Computed values

We ran r2SCAN+rVV10 on orthorhombic ZnSnN2 (Pna21) and found that its magnetic moment per atom is 0.00 μ_B/atom.
When cubic La3In2Ga3O12 (Ia-3d) is calculated with r2SCAN, the magnetic moment per atom is 0.00 μ_B/atom.
When orthorhombic NaBiS2 (Fdd2) is calculated with r2SCAN, the magnetic moment per atom is 0.00 μ_B/atom.
When orthorhombic YbAgGa2 (Pnma) is calculated with r2SCAN, the magnetic moment per atom is 0.00 μ_B/atom.
We ran r2SCAN+rVV10 on tetragonal Cs3K2Mg4F13 (I4/mmm) and found that its magnetic moment per atom is 0.00 μ_B/atom.
When tetragonal Ti2Si2SeS (P4mm) is calculated with r2SCAN, the magnetic moment per atom is 0.00 μ_B/atom.
When NiPt2GaSb2 (P63/mmc) is calculated with r2SCAN, the magnetic moment per atom is 0.00 μ_B/atom.
We ran r2SCAN on orthorhombic Hf5Ti2N8 (Immm) and found that its magnetic moment per atom is 0.00 μ_B/atom.
We ran r2SCAN+rVV10 on hexagonal Ba3La2Bi3 (P63/mcm) and found that its magnetic moment per atom is 0.00 μ_B/atom.
When PbF3 (Pmn21) is calculated with HSE06+D3, the magnetic moment per atom is 0.00 μ_B/atom.
We ran r2SCAN on DyAu2Al2 (P4/nmm) (remark: 4f moments left out) and found that its magnetic moment per atom is 0.00 μ_B/atom.
We ran r2SCAN on hexagonal Hf9Re4Co (P63/mmc) and found that its magnetic moment per atom is 0.00 μ_B/atom.
We ran r2SCAN on Cu29Be3Ge4 (Cm) and found that its magnetic moment per atom is 0.00 μ_B/atom.
When cubic KBiO3 (Pn-3) is calculated with r2SCAN, the magnetic moment per atom is 0.00 μ_B/atom.
When ZrZn3 (P63/mmc) is calculated with r2SCAN, the magnetic moment per atom is 0.00 μ_B/atom.
We ran r2SCAN on orthorhombic Na3GaAs2 (Ibam) and found that its magnetic moment per atom is 0.00 μ_B/atom.